With PBEsol, we obtain for a neutral In-on-Mg antisite in MgInBi (space group F-43m) (24-atom cell, from the pure elements) (remark: doubtful) a formation energy of 0.68 eV.
With PBEsol+D3, we obtain for the neutral point defect Ga_In (site 1 of 3) in trigonal In3GaAl4P8 (space group P3m1) (48-atom supercell, elemental reference states) (remark: doubtful: it includes the strain energy of another functional's geometry) a formation energy of -0.36 eV.